Computed values

Task: estimate the r2SCAN molecular dynamics result for a recoiling S atom in MoS2 (2H polytype, bonded to 3 Mo, 150-atom cell at 0 K, at r2SCAN+rVV10's lattice, kicked about 3° off the line of one of its bonds, away from that neighbour, 98° from pointing at a bonded neighbour, 133° from the c axis, on a line that passes 0.2 Å from the S atom 4.8 Å ahead, one trajectory after a recoil of 9.09 eV).
Answer: distance between the recoiling atom and its original site 4.37 fs into the recoil 0.32 angstrom, distance between the recoiling atom and its original site 5.93 fs into the recoil 0.43 angstrom, distance between the recoiling atom and its original site 9.18 fs into the recoil 0.65 angstrom, distance between the recoiling atom and its original site 12.61 fs into the recoil 0.87 angstrom, distance between the recoiling atom and its original site 18.29 fs into the recoil 1.20 angstrom and distance between the recoiling atom and its original site 27.29 fs into the recoil 1.64 angstrom

Q: What does r2SCAN molecular dynamics give for a recoiling B atom in BN (F-43m) (bonded to 4 N, 184-atom cell at 0 K, kicked along [-1 -0.72 0.65], 11° from pointing at a bonded neighbour, on a line that passes 0.3 Å from the N atom 1.5 Å ahead, one trajectory after a recoil of 35.7 eV)?
A: The distance between the recoiling atom and its original site 24.19 fs into the recoil is 0.81 angstrom, the distance between the recoiling atom and its original site 35.34 fs into the recoil is 0.41 angstrom, the distance between the recoiling atom and its original site 52.03 fs into the recoil is 0.16 angstrom, the distance between the recoiling atom and its original site 76.18 fs into the recoil is 0.29 angstrom, the distance between the recoiling atom and its original site 114.23 fs into the recoil is 0.06 angstrom and the distance between the recoiling atom and its original site 171.19 fs into the recoil is 0.07 angstrom.

Task: estimate the r2SCAN molecular dynamics result for the phosphorus recoil atom in gallium monophosphide (GaP) (F-43m, no. 216) (bonded to 4 Ga, 144-atom cell at 0 K, kicked along [0.75 0.4 1], 54° from pointing at a bonded neighbour, on a line that passes 1.3 Å from the P atom 3.6 Å ahead, one trajectory after a recoil of 14.3 eV).
Answer: distance between the recoiling atom and its original site 3.59 fs into the recoil 0.34 angstrom, distance between the recoiling atom and its original site 6.04 fs into the recoil 0.56 angstrom, distance between the recoiling atom and its original site 8.59 fs into the recoil 0.78 angstrom, distance between the recoiling atom and its original site 12.6 fs into the recoil 1.12 angstrom, distance between the recoiling atom and its original site 18.29 fs into the recoil 1.56 angstrom and distance between the recoiling atom and its original site 26.01 fs into the recoil 2.10 angstrom

Task: estimate the r2SCAN molecular dynamics result for the selenium recoil atom in tungsten(IV) selenide (WSe2) (2H polytype, bonded to 3 W, 150-atom cell at 0 K, at r2SCAN+rVV10's lattice, kicked about 3° off [000-1], 128° from pointing at a bonded neighbour, on a line that passes 0.2 Å from the W atom 4.9 Å ahead, one trajectory after a recoil of 46.9 eV).
Answer: distance between the recoiling atom and its original site 61.81 fs into the recoil 3.05 angstrom, distance between the recoiling atom and its original site 91.16 fs into the recoil 2.40 angstrom, distance between the recoiling atom and its original site 137.36 fs into the recoil 1.70 angstrom, distance between the recoiling atom and its original site 205.96 fs into the recoil 0.59 angstrom, distance between the recoiling atom and its original site 310.37 fs into the recoil 0.23 angstrom and distance between the recoiling atom and its original site 465.27 fs into the recoil 0.54 angstrom